Pt3Ni4Ge4 (#156); HSEsol; density of states within about 0.4 eV of the Fermi level: 0.314 states/eV per atom